Compound & System & Method & Remark & Result \\
\hline
α-cristobalite SiO₂(101) surface with 4.9 OCH₃ groups per nm² & Ga atom (in C2H6Ga; bonded to 2 C, and to O of the surface) of reacted GaMe3 (split into C2H6Ga (on O) and C2H6 (with CH3 from the slab, with no bond to the surface)), coverage 0.61 per nm² & r2SCAN ΔSCF on r2SCAN+rVV10 geometries & not checked against measurements; other products may be lower & ΔE_B(Ga 2p3/2) with Ga bonded to 3 C in gas-phase GaMe3 as zero -1.25 eV; initial-state Ga 2p3/2 chemical shift relative to Ga bonded to 3 C in gaseous trimethylgallium (GaMe3) -0.61 eV; final-state (screening) contribution to the Ga 2p3/2 core-level shift relative to Ga bonded to 3 C in gaseous GaMe3 -0.64 eV \\
bare (010)-oriented β-Ga₂O₃ surface & surface Ga atom (bonded to 5 O; 1.7 Å below the adsorbate-free surface's top heavy atom) beside reacted SiHMe3 (split into C3H9Si (on O) and H (on Ga)), coverage 0.73 per nm² & r2SCAN ΔSCF on r2SCAN+rVV10 geometries & its lab check passed, but had no case like this; the surface is metastable, as it has a lower form; other products may be lower & Ga 2p3/2 binding energy shift relative to the substrate peak 0.05 eV; ΔBE_initial(Ga 2p3/2) vs. substrate peak 0.05 eV; core-hole screening contribution to the Ga 2p3/2 BE shift relative to the substrate signal 0.00 eV \\
clean GaN(10-10) & surface Ga atom (bonded to 3 N, and to N of the adsorbate; level with the adsorbate-free surface's top heavy atom; Ga-N 1.87 to 1.96 Å, Ga-adsorbate N 2.01 Å) beside intact adsorbed Ti(NMe2)4, coverage 1.01 per nm² & r2SCAN ΔSCF on r2SCAN+rVV10 geometries & its lab check passed, but had no case like this; partly dissociated, with a bond stretched by over 18% & Ga 2p3/2 binding energy shift relative to the substrate peak -0.06 eV; ΔBE_initial(Ga 2p3/2) vs. substrate peak -0.13 eV; core-hole screening contribution to the Ga 2p3/2 BE shift relative to the substrate signal 0.07 eV \\
fluorinated wurtzite ZnO(10-10), with 11.9 F per nm² & Ga atom (in C2H6Ga; bonded to 2 C, and to F and O of the surface) of reacted GaMe3 (split into C2H6Ga (on F and O) and CH3 (on Zn)), coverage 0.75 per nm² & HSE06 ΔSCF on r2SCAN+rVV10 geometries & not checked against measurements; the surface is metastable, as it has a lower form; other products may be lower & ΔE_B(Ga 2p3/2) with Ga bonded to 3 C in gas-phase GaMe3 as zero 0.53 eV \\